DFT results

## ordered Hf0.5Zr0.5S1.25Se0.75 in Pm
LDA results
effective mass of electrons: 0.42 m_e

## SbAsTe3 in C2/m
BEEF-vdW results
shear modulus (VRH average): 14.23 GPa
aggregate Young's modulus Y (VRH): 35.02 GPa
Voigt-Reuss-Hill Poisson ratio ν_VRH: 0.231

## Sc2TiO in P63/mmc, (0001) plane strained biaxially by +1%
BEEF-vdW results
density of electronic states g(E) within roughly 0.2 eV on either side of the Fermi level: 0.916 states/eV per atom
elastic strain energy: 2.291 meV atom⁻¹
mean in-plane stress σ_∥ (positive = tensile): 2.406 GPa

## CuNiO2 in Pmmm, uniaxial strain ε = -0.5% along [010]
HISS results
density of electronic states g(E) within roughly 0.4 eV on either side of the Fermi level: 0.211 states/eV per atom